Computed values

formula & space group & system & functional & remark & result \\
\hline
wurtzite AlN & P63mc & S on N's site next to a vacancy of Al, in its lowest form at each charge & HSE06 & not checked against measurements & lowest eigenvalue of the elastic dipole tensor in charge state -2, with the Fermi level at the VBM (positive for lattice expansion) 1.1 eV; P$_2$ (principal elastic dipole components ordered P$_1$ ≤ P$_2$ ≤ P$_3$, positive = expansive), q = -2, E$_F$ = E$_{VBM}$ 23.6 eV; most positive principal value of the elastic dipole tensor for charge state -2, Fermi level pinned at the VBM (positive for an expansive defect) 25.5 eV \\
baddeleyite (ZrO$_2$) & - & nearest-neighbor Al$_{\mathrm{Zr}}$–Si$_{\mathrm{Zr}}$ pair, charge 0, spin 1/2, about C1 symmetry, nucleus: O with 4 Zr at 2.14 to 2.36 Å, 2.51 Å from the atom with the most spin & PBEsol on HSE06 geometries & a lower, rearranged state exists & isotropic ¹⁷O hyperfine constant A$_{iso}$ -11.3 MHz; anisotropic part b of the ¹⁷O hyperfine interaction (A∥ = a$_{iso}$ + 2b) -8.05 MHz; e²qQ/h for ¹⁷O -0.89 MHz; integrated spin magnetization in the atom's Voronoi volume 0.050 electrons \\